Relaxed structures from a DFT study of ZrCp(NMe2)3 adsorbed on GaN(0001), with OH on three in four of the top Ga atoms and H2O on the rest

They can include metastable forms and reference structures, such as a clean host or a free molecule. Learned potentials proposed many of the starting structures, and made any amorphous part.

A slab (C11Ga48H47N51O12Zr), relaxed in r2SCAN+rVV10 with the first 57 atoms held:
170
Lattice="11.0056 0 0 -5.5028 9.5311 0 0 0 36" pbc="T T F"
H 1.828 0.011 5
H -0.904 1.588 5.001
H 1.827 3.166 5.001
H 7.331 3.188 5
H 4.599 4.765 5.001
H 7.33 6.343 5
H 1.828 6.365 5.001
H -0.904 7.942 5.001
H 1.827 9.52 5.001
N 7.339 0.003 6.021
N 4.586 1.588 5.954
N 10.085 1.588 6.021
N 1.836 3.18 6.021
N 7.339 3.174 6.02
N -0.917 4.766 5.954
N 4.582 4.765 6.021
N -3.667 6.357 6.02
N 1.836 6.351 6.021
N -0.921 7.942 6.021
N 4.586 7.942 5.954
N -3.667 9.528 6.02
Ga 3.708 0.068 6.604
Ga 0.917 1.588 6.64
Ga 6.341 1.589 6.604
Ga 3.708 3.109 6.604
Ga -1.795 3.245 6.604
Ga 0.839 4.766 6.604
Ga 6.42 4.765 6.64
Ga -1.795 6.286 6.604
Ga 3.708 6.422 6.604
Ga 0.917 7.942 6.64
Ga 6.342 7.943 6.604
Ga 3.708 9.463 6.603
N 3.668 0 8.56
N 9.171 0 8.56
N 0.917 1.589 8.56
N 6.42 1.589 8.56
N -1.834 3.177 8.56
N 3.668 3.177 8.56
N 0.917 4.766 8.56
N 6.42 4.766 8.56
N -1.834 6.354 8.56
N 3.668 6.354 8.56
N -4.586 7.943 8.56
N 0.917 7.943 8.56
Ga 1.834 0 9.198
Ga 7.337 0 9.198
Ga -0.917 1.589 9.198
Ga 4.586 1.589 9.198
Ga 1.834 3.177 9.198
Ga 7.337 3.177 9.198
Ga -0.917 4.766 9.198
Ga 4.586 4.766 9.198
Ga -3.668 6.354 9.198
Ga 1.834 6.354 9.198
Ga -0.917 7.943 9.198
Ga 4.586 7.943 9.198
N -0.913 1.602 11.131
N 1.835 3.174 11.143
N 7.333 3.163 11.146
N -0.919 4.775 11.141
N 4.589 4.769 11.146
N 7.336 6.339 11.135
N 1.829 6.354 11.139
N -0.912 7.941 11.142
N 4.583 7.955 11.134
N -3.668 9.524 11.128
N 7.325 0.002 11.15
N 4.589 1.591 11.157
Ga 9.167 0.021 11.769
Ga 0.919 1.575 11.775
Ga 6.417 1.586 11.835
Ga -1.835 3.189 11.791
Ga 3.669 3.179 11.787
Ga 0.911 4.765 11.787
Ga 6.429 4.75 11.794
Ga -1.839 6.359 11.801
Ga 3.664 6.368 11.764
Ga 0.917 7.938 11.808
Ga 6.424 7.931 11.767
Ga -1.837 9.526 11.787
N 9.178 0.04 13.702
N 0.934 1.565 13.703
N -1.834 3.2 13.721
N 6.424 4.731 13.736
N 0.917 4.756 13.735
N -1.854 6.363 13.746
N 3.674 6.387 13.708
N 6.42 7.916 13.698
N -1.849 9.521 13.717
N 6.408 1.576 13.82
N 3.665 3.201 13.756
N 0.925 7.922 13.754
Ga 1.818 3.163 14.306
Ga 4.595 4.793 14.284
Ga 4.595 7.981 14.265
Ga -0.899 1.623 14.35
Ga 4.546 1.574 14.393
Ga 7.363 3.165 14.44
Ga -0.92 4.778 14.394
Ga 1.846 6.337 14.385
Ga 7.323 6.338 14.384
Ga -0.924 7.947 14.385
Ga -3.674 9.505 14.373
Ga 1.856 9.505 14.4
O 4.114 1.616 16.184
O -0.653 1.816 16.162
O 1.802 2.876 16.226
O 7.76 3.333 16.231
O -0.741 5.047 16.201
O 4.602 5.096 16.199
O 2.178 6.091 16.187
O 6.946 6.34 16.199
O -0.902 8.197 16.2
O 4.614 8.234 16.187
O 2.247 9.339 16.196
O -4.001 9.387 16.19
H 2.599 2.281 16.416
H 0.937 2.402 16.431
H 3.722 5.546 16.416
H 5.404 5.678 16.392
H 3.76 8.736 16.397
H 5.446 8.777 16.385
H 4.166 0.717 16.547
H 9.568 2.273 16.508
H 1.448 5.613 16.605
H -0.844 7.335 16.637
H -3.465 8.673 16.565
H -1.468 4.6 16.657
H 7.445 5.666 16.685
H 1.543 8.875 16.667
H 7.152 2.998 16.911
H 5.841 0.871 17.942
H 4.665 3.022 17.956
H -2.243 7.263 18.135
H -0.391 3.749 18.332
H 9.383 1.372 18.488
H 6.387 7.062 18.599
H -1.108 6.035 18.72
C 6.261 1.131 18.922
C 5.112 3.224 18.933
H 7.222 0.627 19.019
H 5.213 4.309 19.026
C -1.99 6.618 18.988
N 6.407 2.563 19.075
C -0.784 3.294 19.231
C 9.581 2.038 19.315
N -3.106 5.765 19.341
C 6.719 6.599 19.54
H 5.577 0.717 19.682
H 4.406 2.89 19.709
H -1.719 7.294 19.816
Zr 7.801 3.785 20.012
H 5.889 6.024 19.956
H -4.075 7.415 20.248
C -0.724 3.841 20.537
C 9.244 1.808 20.669
H -0.299 4.798 20.806
H 8.727 0.942 21.057
C -1.322 2.919 21.427
H 5.649 2.305 21.72
N 6.756 4.085 21.767
H -3.217 5.865 22.184
C 5.928 3.096 22.42
H -1.437 3.046 22.493
C 7.144 5.135 22.683
H 5.002 3.543 22.811
H 6.267 5.675 23.069
H 6.442 2.626 23.275
H 7.691 4.744 23.557

A slab (C11Ga48H47N51O12Zr), relaxed in r2SCAN+rVV10 with the first 57 atoms held:
170
Lattice="11.0056 0 0 -5.5028 9.5311 0 0 0 36" pbc="T T F"
H 1.828 0.011 5
H -0.904 1.588 5.001
H 1.827 3.166 5.001
H 7.331 3.188 5
H 4.599 4.765 5.001
H 7.33 6.343 5
H 1.828 6.365 5.001
H -0.904 7.942 5.001
H 1.827 9.52 5.001
N 7.339 0.003 6.021
N 4.586 1.588 5.954
N 10.085 1.588 6.021
N 1.836 3.18 6.021
N 7.339 3.174 6.02
N -0.917 4.766 5.954
N 4.582 4.765 6.021
N -3.667 6.357 6.02
N 1.836 6.351 6.021
N -0.921 7.942 6.021
N 4.586 7.942 5.954
N -3.667 9.528 6.02
Ga 3.708 0.068 6.604
Ga 0.917 1.588 6.64
Ga 6.341 1.589 6.604
Ga 3.708 3.109 6.604
Ga -1.795 3.245 6.604
Ga 0.839 4.766 6.604
Ga 6.42 4.765 6.64
Ga -1.795 6.286 6.604
Ga 3.708 6.422 6.604
Ga 0.917 7.942 6.64
Ga 6.342 7.943 6.604
Ga 3.708 9.463 6.603
N 3.668 0 8.56
N 9.171 0 8.56
N 0.917 1.589 8.56
N 6.42 1.589 8.56
N -1.834 3.177 8.56
N 3.668 3.177 8.56
N 0.917 4.766 8.56
N 6.42 4.766 8.56
N -1.834 6.354 8.56
N 3.668 6.354 8.56
N -4.586 7.943 8.56
N 0.917 7.943 8.56
Ga 1.834 0 9.198
Ga 7.337 0 9.198
Ga -0.917 1.589 9.198
Ga 4.586 1.589 9.198
Ga 1.834 3.177 9.198
Ga 7.337 3.177 9.198
Ga -0.917 4.766 9.198
Ga 4.586 4.766 9.198
Ga -3.668 6.354 9.198
Ga 1.834 6.354 9.198
Ga -0.917 7.943 9.198
Ga 4.586 7.943 9.198
N -0.914 1.603 11.133
N 1.836 3.173 11.142
N 7.334 3.162 11.142
N -0.917 4.773 11.141
N 4.586 4.771 11.14
N 7.342 6.342 11.132
N 1.825 6.359 11.146
N -0.91 7.942 11.148
N 4.586 7.955 11.135
N -3.669 9.527 11.13
N 4.59 1.591 11.151
N 1.825 9.524 11.15
Ga 9.168 0.021 11.774
Ga 0.916 1.578 11.779
Ga 6.42 1.578 11.822
Ga -1.835 3.191 11.793
Ga 3.672 3.179 11.782
Ga 0.912 4.763 11.788
Ga 6.429 4.754 11.779
Ga -1.835 6.357 11.803
Ga 3.664 6.37 11.763
Ga -4.577 7.931 11.767
Ga 0.914 7.941 11.83
Ga -1.837 9.529 11.786
N 3.654 0.003 13.716
N 9.179 0.038 13.707
N 0.926 1.571 13.713
N -1.84 3.204 13.727
N 3.673 3.2 13.748
N 0.919 4.749 13.736
N 6.423 4.739 13.708
N -1.847 6.358 13.747
N 3.675 6.389 13.706
N 6.43 7.918 13.7
N 6.413 1.561 13.791
N 0.915 7.927 13.795
Ga 1.828 3.162 14.303
Ga 4.602 4.795 14.276
Ga 4.603 7.979 14.263
Ga -0.907 1.626 14.363
Ga 4.564 1.578 14.376
Ga 7.345 3.163 14.4
Ga -0.923 4.778 14.407
Ga 1.848 6.331 14.389
Ga 7.327 6.336 14.381
Ga -0.947 7.952 14.401
Ga -3.672 9.511 14.367
Ga 1.861 9.511 14.43
O 4.255 1.654 16.2
O -0.65 1.893 16.164
O 1.942 2.849 16.227
O 7.51 3.238 16.222
O -0.785 5.107 16.208
O 4.651 5.075 16.185
O 2.218 6.064 16.173
O 6.984 6.235 16.203
O -1.148 8.203 16.206
O 4.699 8.243 16.176
O -3.955 9.396 16.195
O 2.383 9.453 16.199
H 2.796 2.304 16.388
H 3.791 5.535 16.427
H 5.492 5.627 16.374
H 5.572 8.74 16.364
H 3.878 8.787 16.403
H 1.147 2.328 16.497
H 4.307 0.757 16.571
H 9.495 2.047 16.579
H 7.501 5.494 16.56
H 1.464 5.653 16.618
H -3.285 8.794 16.559
H 6.773 2.808 16.675
H -0.829 4.289 16.717
H -1.051 7.362 16.674
H 1.766 9.227 16.909
H 4.831 3.309 18.051
H 3.068 7.223 18.143
H 0.682 7.323 18.053
H 8.505 3.163 18.36
H 9.948 0.912 18.537
H 3.673 1.259 18.808
H 6.359 3.785 18.808
C 5.39 3.322 18.995
C 0.671 7.792 19.048
C 3.044 7.689 19.136
H -0.215 8.43 19.094
C 8.78 2.655 19.275
H 3.972 8.242 19.28
N 1.888 8.553 19.283
C 9.53 1.461 19.368
N 5.536 1.985 19.535
H 4.834 3.974 19.689
C 4.216 1.409 19.753
H 0.546 6.986 19.788
H 3.024 6.871 19.874
Zr 7.155 0.87 20.21
H 4.284 0.448 20.269
H 3.597 2.071 20.378
C 8.418 3.047 20.587
C 9.629 1.112 20.735
H 7.828 3.912 20.851
H 10.128 0.241 21.136
C 8.945 2.095 21.491
H 1.693 7.771 21.921
N 6.383 0.169 21.994
H 5.491 2.022 22.422
H 8.837 2.109 22.565
C 1.205 8.444 22.63
C 5.728 1.074 22.914
H 0.302 7.942 23.007
H 4.784 0.65 23.288
H 1.879 8.578 23.492
H 6.352 1.297 23.795

A slab (C11Ga48H47N51O12Zr), relaxed in r2SCAN+rVV10 with the first 57 atoms held:
170
Lattice="11.0056 0 0 -5.5028 9.5311 0 0 0 36" pbc="T T F"
H 1.828 0.011 5
H -0.904 1.588 5.001
H 1.827 3.166 5.001
H 7.331 3.188 5
H 4.599 4.765 5.001
H 7.33 6.343 5
H 1.828 6.365 5.001
H -0.904 7.942 5.001
H 1.827 9.52 5.001
N 7.339 0.003 6.021
N 4.586 1.588 5.954
N 10.085 1.588 6.021
N 1.836 3.18 6.021
N 7.339 3.174 6.02
N -0.917 4.766 5.954
N 4.582 4.765 6.021
N -3.667 6.357 6.02
N 1.836 6.351 6.021
N -0.921 7.942 6.021
N 4.586 7.942 5.954
N -3.667 9.528 6.02
Ga 3.708 0.068 6.604
Ga 0.917 1.588 6.64
Ga 6.341 1.589 6.604
Ga 3.708 3.109 6.604
Ga -1.795 3.245 6.604
Ga 0.839 4.766 6.604
Ga 6.42 4.765 6.64
Ga -1.795 6.286 6.604
Ga 3.708 6.422 6.604
Ga 0.917 7.942 6.64
Ga 6.342 7.943 6.604
Ga 3.708 9.463 6.603
N 3.668 0 8.56
N 9.171 0 8.56
N 0.917 1.589 8.56
N 6.42 1.589 8.56
N -1.834 3.177 8.56
N 3.668 3.177 8.56
N 0.917 4.766 8.56
N 6.42 4.766 8.56
N -1.834 6.354 8.56
N 3.668 6.354 8.56
N -4.586 7.943 8.56
N 0.917 7.943 8.56
Ga 1.834 0 9.198
Ga 7.337 0 9.198
Ga -0.917 1.589 9.198
Ga 4.586 1.589 9.198
Ga 1.834 3.177 9.198
Ga 7.337 3.177 9.198
Ga -0.917 4.766 9.198
Ga 4.586 4.766 9.198
Ga -3.668 6.354 9.198
Ga 1.834 6.354 9.198
Ga -0.917 7.943 9.198
Ga 4.586 7.943 9.198
N -0.913 1.605 11.133
N 1.836 3.174 11.142
N 7.338 3.163 11.146
N -0.919 4.774 11.142
N 4.586 4.769 11.14
N 7.339 6.34 11.133
N 1.827 6.357 11.139
N -0.914 7.939 11.145
N 4.584 7.956 11.133
N -3.665 9.527 11.128
N 7.325 0.001 11.153
N 4.593 1.591 11.157
Ga 9.169 0.023 11.768
Ga 0.92 1.576 11.776
Ga 6.421 1.588 11.837
Ga -1.831 3.192 11.802
Ga 3.671 3.178 11.782
Ga 0.91 4.766 11.787
Ga 6.427 4.751 11.781
Ga -1.837 6.355 11.808
Ga 3.663 6.368 11.76
Ga -4.579 7.934 11.759
Ga 0.914 7.939 11.813
Ga -1.834 9.527 11.789
N 9.181 0.042 13.702
N 0.932 1.567 13.705
N -1.83 3.204 13.74
N 3.671 3.197 13.748
N 6.416 4.731 13.71
N 0.917 4.758 13.731
N 3.673 6.388 13.703
N 6.422 7.926 13.688
N -1.844 9.526 13.722
N 6.415 1.577 13.825
N -1.856 6.355 13.755
N 0.917 7.924 13.763
Ga 1.823 3.168 14.294
Ga 4.595 4.792 14.277
Ga 4.598 7.979 14.254
Ga -0.902 1.626 14.359
Ga 4.553 1.579 14.397
Ga 7.354 3.176 14.44
Ga -0.917 4.779 14.433
Ga 1.846 6.337 14.383
Ga 7.307 6.342 14.368
Ga -0.934 7.945 14.394
Ga -3.673 9.509 14.369
Ga 1.861 9.504 14.397
O 4.151 1.621 16.203
O -0.536 1.754 16.153
O 1.859 2.874 16.208
O 7.683 3.507 16.21
O -0.583 5.121 16.205
O 4.55 5.074 16.192
O 2.167 6.107 16.19
O 6.934 6.226 16.176
O -0.976 8.168 16.218
O 4.673 8.21 16.18
O -3.937 9.323 16.197
O 2.282 9.339 16.188
H 2.675 2.294 16.387
H 1.004 2.378 16.409
H 7.314 5.361 16.438
H 3.662 5.533 16.39
H 5.352 5.659 16.382
H 3.844 8.735 16.405
H 5.533 8.72 16.371
H 4.168 0.713 16.545
H -3.319 8.657 16.533
H 1.414 5.62 16.564
H -0.838 7.295 16.616
H 9.727 1.989 16.725
H 1.6 8.851 16.665
H -1.175 4.687 16.838
H 7.242 3.067 16.963
H 5.824 1.08 17.923
H -2.297 6.633 18.101
H 4.927 3.31 18.201
H 0.797 1.255 18.338
H 7.4 0.673 18.585
H 0.462 2.958 18.644
H 7.431 5.603 18.709
H 0.138 5.957 18.664
C 6.494 1.249 18.774
H 4.68 9.112 18.84
N 6.807 2.666 18.907
C -2.583 5.995 18.947
C 0.359 1.955 19.061
C 5.577 3.421 19.076
H 5.779 4.487 19.206
N -1.633 4.921 19.163
N 9.967 1.627 19.303
C -0.339 5.463 19.523
C 9.857 0.229 19.666
H 5.993 0.852 19.673
Zr 8.628 3.11 19.844
H -2.673 6.642 19.836
H 0.341 4.681 19.871
H 3.327 9.488 19.915
H 0.96 1.895 19.984
H 5.009 3.08 19.958
H -0.424 6.213 20.325
H 4.985 9.517 20.537
H 6.286 2.169 21.844
H 6.72 4.817 21.782
C 7.471 4.054 21.927
C 7.243 2.657 21.96
C -2.15 4.274 22.113
H -1.66 5.236 22.137
H 8.646 0.952 22.223
C 8.483 2.017 22.154
C -1.521 3.017 22.244
H -0.464 2.844 22.39

A slab (C11Ga48H47N51O12Zr), relaxed in r2SCAN+rVV10 with the first 57 atoms held:
170
Lattice="11.0056 0 0 -5.5028 9.5311 0 0 0 36" pbc="T T F"
H 1.828 0.011 5
H -0.904 1.588 5.001
H 1.827 3.166 5.001
H 7.331 3.188 5
H 4.599 4.765 5.001
H 7.33 6.343 5
H 1.828 6.365 5.001
H -0.904 7.942 5.001
H 1.827 9.52 5.001
N 7.339 0.003 6.021
N 4.586 1.588 5.954
N 10.085 1.588 6.021
N 1.836 3.18 6.021
N 7.339 3.174 6.02
N -0.917 4.766 5.954
N 4.582 4.765 6.021
N -3.667 6.357 6.02
N 1.836 6.351 6.021
N -0.921 7.942 6.021
N 4.586 7.942 5.954
N -3.667 9.528 6.02
Ga 3.708 0.068 6.604
Ga 0.917 1.588 6.64
Ga 6.341 1.589 6.604
Ga 3.708 3.109 6.604
Ga -1.795 3.245 6.604
Ga 0.839 4.766 6.604
Ga 6.42 4.765 6.64
Ga -1.795 6.286 6.604
Ga 3.708 6.422 6.604
Ga 0.917 7.942 6.64
Ga 6.342 7.943 6.604
Ga 3.708 9.463 6.603
N 3.668 0 8.56
N 9.171 0 8.56
N 0.917 1.589 8.56
N 6.42 1.589 8.56
N -1.834 3.177 8.56
N 3.668 3.177 8.56
N 0.917 4.766 8.56
N 6.42 4.766 8.56
N -1.834 6.354 8.56
N 3.668 6.354 8.56
N -4.586 7.943 8.56
N 0.917 7.943 8.56
Ga 1.834 0 9.198
Ga 7.337 0 9.198
Ga -0.917 1.589 9.198
Ga 4.586 1.589 9.198
Ga 1.834 3.177 9.198
Ga 7.337 3.177 9.198
Ga -0.917 4.766 9.198
Ga 4.586 4.766 9.198
Ga -3.668 6.354 9.198
Ga 1.834 6.354 9.198
Ga -0.917 7.943 9.198
Ga 4.586 7.943 9.198
N -0.913 1.603 11.132
N 1.836 3.174 11.141
N 7.336 3.161 11.146
N -0.918 4.773 11.142
N 4.587 4.77 11.142
N 7.338 6.339 11.133
N 1.829 6.358 11.14
N -0.912 7.94 11.144
N 4.585 7.956 11.134
N -3.665 9.526 11.128
N 7.326 -0.001 11.155
N 4.594 1.592 11.156
Ga 9.169 0.022 11.772
Ga 0.919 1.576 11.773
Ga 6.421 1.586 11.839
Ga -1.833 3.19 11.797
Ga 3.67 3.179 11.782
Ga 6.428 4.749 11.785
Ga 0.913 4.766 11.784
Ga -1.838 6.357 11.802
Ga 3.665 6.369 11.764
Ga -4.579 7.932 11.763
Ga 0.914 7.938 11.816
Ga -1.833 9.528 11.787
N 9.183 0.04 13.706
N 0.932 1.567 13.702
N -1.832 3.201 13.732
N 3.666 3.2 13.747
N 6.42 4.728 13.719
N 0.922 4.758 13.729
N -1.855 6.359 13.746
N 3.676 6.39 13.71
N 6.426 7.922 13.694
N -1.84 9.529 13.718
N 6.417 1.574 13.827
N 0.916 7.921 13.769
Ga 1.82 3.165 14.298
Ga 4.597 4.79 14.278
Ga 4.603 7.981 14.266
Ga -0.897 1.624 14.36
Ga 4.553 1.582 14.395
Ga 7.36 3.172 14.441
Ga -0.915 4.781 14.399
Ga 1.848 6.335 14.387
Ga 7.316 6.338 14.375
Ga -0.937 7.946 14.397
Ga -3.666 9.511 14.361
Ga 1.862 9.499 14.406
O 4.142 1.669 16.192
O -0.618 1.794 16.172
O 1.83 2.878 16.216
O 7.722 3.401 16.233
O -0.662 5.058 16.195
O 4.574 5.07 16.192
O 2.18 6.105 16.194
O 6.945 6.232 16.184
O -1.023 8.182 16.216
O 4.69 8.22 16.19
O 2.277 9.3 16.193
O -3.938 9.371 16.184
H 2.636 2.286 16.392
H 0.971 2.402 16.431
H 3.69 5.528 16.395
H 5.38 5.65 16.39
H 3.865 8.746 16.42
H 5.551 8.725 16.386
H 7.347 5.406 16.509
H -3.258 8.784 16.548
H 4.252 0.792 16.591
H 9.614 2.217 16.573
H 1.45 5.62 16.608
H -0.915 7.323 16.65
H 1.641 8.735 16.649
H -1.328 4.582 16.706
H 7.122 3.064 16.925
H 6.242 0.767 17.878
H -2.189 6.174 18.108
H 8.456 1.432 18.204
H 3.711 3.494 18.291
H -4.063 7.714 18.261
H 4.903 1.571 18.698
H 4.037 6.123 18.686
C 5.947 1.287 18.799
N 6.794 2.446 19.037
C 8.177 1.986 19.111
C -2.416 5.844 19.131
H 8.878 2.815 19.231
C 3.864 3.975 19.246
H -2.084 4.805 19.23
C -4.226 7.366 19.288
C 4.047 5.359 19.45
N 7.176 5.983 19.432
H 5.727 7.504 19.527
H 6.03 0.553 19.62
H -1.795 6.442 19.816
H 8.331 1.305 19.963
H -3.638 8.015 19.956
Zr 6.288 4.231 20.061
C 3.969 3.333 20.505
H 3.885 2.272 20.688
C 4.271 5.576 20.831
H 4.464 6.527 21.304
C 4.217 4.323 21.485
H 6.764 1.922 21.838
N 7.403 3.923 21.77
H -2.866 5.861 22.056
C 7.265 2.663 22.468
H 4.353 4.152 22.543
C 8.052 4.917 22.595
H 8.245 2.248 22.748
H -1.943 4.594 22.888
H 6.681 2.765 23.398
H 7.495 5.107 23.527

A slab (C11Ga48H47N51O12Zr), relaxed in r2SCAN+rVV10 with the first 57 atoms held:
170
Lattice="11.0056 0 0 -5.5028 9.5311 0 0 0 36" pbc="T T F"
H 1.828 0.011 5
H -0.904 1.588 5.001
H 1.827 3.166 5.001
H 7.331 3.188 5
H 4.599 4.765 5.001
H 7.33 6.343 5
H 1.828 6.365 5.001
H -0.904 7.942 5.001
H 1.827 9.52 5.001
N 7.339 0.003 6.021
N 4.586 1.588 5.954
N 10.085 1.588 6.021
N 1.836 3.18 6.021
N 7.339 3.174 6.02
N -0.917 4.766 5.954
N 4.582 4.765 6.021
N -3.667 6.357 6.02
N 1.836 6.351 6.021
N -0.921 7.942 6.021
N 4.586 7.942 5.954
N -3.667 9.528 6.02
Ga 3.708 0.068 6.604
Ga 0.917 1.588 6.64
Ga 6.341 1.589 6.604
Ga 3.708 3.109 6.604
Ga -1.795 3.245 6.604
Ga 0.839 4.766 6.604
Ga 6.42 4.765 6.64
Ga -1.795 6.286 6.604
Ga 3.708 6.422 6.604
Ga 0.917 7.942 6.64
Ga 6.342 7.943 6.604
Ga 3.708 9.463 6.603
N 3.668 0 8.56
N 9.171 0 8.56
N 0.917 1.589 8.56
N 6.42 1.589 8.56
N -1.834 3.177 8.56
N 3.668 3.177 8.56
N 0.917 4.766 8.56
N 6.42 4.766 8.56
N -1.834 6.354 8.56
N 3.668 6.354 8.56
N -4.586 7.943 8.56
N 0.917 7.943 8.56
Ga 1.834 0 9.198
Ga 7.337 0 9.198
Ga -0.917 1.589 9.198
Ga 4.586 1.589 9.198
Ga 1.834 3.177 9.198
Ga 7.337 3.177 9.198
Ga -0.917 4.766 9.198
Ga 4.586 4.766 9.198
Ga -3.668 6.354 9.198
Ga 1.834 6.354 9.198
Ga -0.917 7.943 9.198
Ga 4.586 7.943 9.198
N -0.913 1.602 11.132
N 1.835 3.175 11.143
N 7.335 3.164 11.143
N -0.917 4.776 11.14
N 4.585 4.771 11.142
N 7.338 6.342 11.134
N 1.828 6.356 11.142
N -0.913 7.943 11.145
N 4.584 7.957 11.137
N -3.666 9.526 11.13
N 1.824 9.529 11.149
N 4.588 1.591 11.154
Ga 9.167 0.024 11.774
Ga 0.919 1.576 11.777
Ga 6.418 1.582 11.825
Ga -1.832 3.193 11.789
Ga 3.67 3.179 11.784
Ga 0.911 4.766 11.79
Ga 6.426 4.754 11.781
Ga -1.837 6.358 11.803
Ga 3.663 6.37 11.766
Ga -4.58 7.934 11.768
Ga 0.914 7.939 11.815
Ga -1.836 9.528 11.793
N 9.178 0.045 13.711
N 0.93 1.568 13.706
N -1.831 3.207 13.719
N 6.417 4.736 13.714
N 0.917 4.756 13.74
N -1.851 6.359 13.747
N 3.674 6.39 13.713
N 6.423 7.92 13.7
N -1.846 9.529 13.728
N 6.412 1.569 13.798
N 3.67 3.199 13.75
N 0.918 7.923 13.764
Ga 1.824 3.163 14.3
Ga 4.596 4.793 14.283
Ga 4.598 7.984 14.266
Ga -0.903 1.634 14.359
Ga 4.56 1.579 14.393
Ga 7.356 3.167 14.397
Ga -0.922 4.779 14.413
Ga 1.846 6.338 14.389
Ga 7.324 6.334 14.376
Ga -0.934 7.946 14.398
Ga -3.674 9.51 14.374
Ga 1.854 9.507 14.407
O 4.224 1.686 16.204
O -0.591 1.845 16.153
O 1.875 2.876 16.22
O 7.658 3.285 16.2
O -0.74 5.077 16.215
O 4.609 5.085 16.202
O 2.174 6.12 16.195
O 6.928 6.288 16.18
O -0.984 8.147 16.219
O 4.66 8.245 16.19
O 2.206 9.33 16.213
O -3.965 9.387 16.199
H 2.697 2.313 16.41
H 1.03 2.382 16.44
H 3.742 5.551 16.421
H 5.433 5.662 16.375
H 3.833 8.76 16.427
H 5.517 8.758 16.386
H 4.316 0.816 16.623
H 9.637 2.163 16.637
H 1.439 5.644 16.609
H -0.924 7.271 16.629
H 1.575 8.72 16.618
H -3.333 8.756 16.575
H 6.946 2.93 16.744
H -1.28 4.468 16.734
H 7.419 5.603 16.662
H 6.591 1.17 18.044
H 5.059 3.379 18.113
H -2.419 7.044 18.236
H -0.494 0.86 18.363
H 6.264 7.052 18.379
H 0.379 3.131 18.552
H 8.806 0.56 18.708
C 6.28 1.706 18.932
C 5.484 2.874 18.97
H -1.442 5.808 19.031
C 9.704 1.055 19.08
H 5.374 5.701 19.092
C -2.37 6.382 19.113
N 7.472 5.512 19.178
C 6.265 6.32 19.197
N 9.484 2.482 19.251
C -0.244 3.148 19.457
H -0.38 4.193 19.749
Zr 7.808 3.567 19.871
H 9.997 0.577 20.03
H -2.286 7.026 20.003
H 6.173 6.889 20.137
C 6.615 1.362 20.265
H 0.334 2.668 20.262
C 5.331 3.252 20.325
H 7.226 0.526 20.571
H 4.784 4.108 20.691
C 6.024 2.314 21.126
N 8.529 4.108 21.732
H 7.522 5.943 21.86
H 9.557 2.296 21.995
H 6.096 2.33 22.204
C -2.986 5.217 22.506
C -1.814 3.143 22.581
H -2.175 5.738 23.038
H -0.952 3.59 23.098
H 7.295 4.892 23.272
H 8.521 2.748 23.363
